Computed values

Crystal; Symmetry; System; Method; Result
Sc5Sb4Se; Immm; -; MACE-MPA-0 (machine-learned potential); "Hill shear modulus 42.18 GPa; modulus of elasticity (Hill average) 103.7 GPa; Hill-averaged Poisson ratio 0.229; polycrystalline longitudinal elastic wave velocity v_l 4.744 km s⁻¹; speed of sound (shear waves, polycrystal) 2.812 km s⁻¹; θ_D^el 318.7 K"
Sr2PdH4; I4/mmm; on the lattice of Ca2PdH4; DFT-PBEsol; "Hill shear modulus 36.61 GPa; modulus of elasticity (Hill average) 96.19 GPa; second-order elastic constant C11 135.0 GPa; second-order elastic constant C12 67.71 GPa; second-order elastic constant C13 62.54 GPa"
TiHfCN; No. 123; -; PET-OMAD-S (machine-learned potential); "Hill shear modulus 176.2 GPa; modulus of elasticity (Hill average) 429.1 GPa; second-order elastic constant C11 500.4 GPa; second-order elastic constant C12 188.7 GPa; second-order elastic constant C13 94.58 GPa; second-order elastic constant C33 527.7 GPa"
Hf2ZrTi3Sn3; No. 38; -; PET-MAD-S 1.6 (machine-learned potential); "Hill shear modulus 48.21 GPa; modulus of elasticity (Hill average) 125.8 GPa; Hill-averaged Poisson ratio 0.305; polycrystalline longitudinal elastic wave velocity v_l 4.510 km s⁻¹; speed of sound (shear waves, polycrystal) 2.389 km s⁻¹; θ_D^el 289.5 K"